MnAl3 in Pnma was studied in r²SCAN, where its logarithmic volume derivative of the magnetic moment equals 1.12 and its bulk modulus of elasticity equals 86.5 GPa.

V4CrMn in No. 123 was studied in r²SCAN, where its logarithmic volume derivative of the magnetic moment equals 36.3 and its bulk modulus of elasticity equals 94.6 GPa.

TiTaVRh in P4mm was studied in r²SCAN, where its logarithmic volume derivative of the magnetic moment equals 5.94 and its bulk modulus of elasticity equals 184 GPa.

1T-MnSe2 in No. 164 was studied in r²SCAN+rVV10, where its logarithmic volume derivative of the magnetic moment equals 0.07.